Simulation summary

Calculations on Zr on Zn's site in ZnTe in F-43m with HSE06 hybrid DFT yield a distance from the Zr atom to its nearest neighbour, Te (charge +2) of 2.73 Å, a displacement of the Zr atom from the lattice site (charge +2) of 0.13 Å, a distance from the Zr atom to its nearest neighbour, Te (charge +1) of 2.78 Å, a displacement of the Zr atom from the lattice site (charge +1) of 0.12 Å, a distance from the Zr atom to its nearest neighbour, Zn (charge 0) of 2.90 Å and a displacement of the Zr atom from the lattice site (charge 0) of 2.42 Å.